Within LAK, Ta (space group Im-3m) (remark: doubtful: it includes the strain energy of another functional's geometry) is found to have a relative energy vs. the Cccm polymorph of -61.29 meV per atom.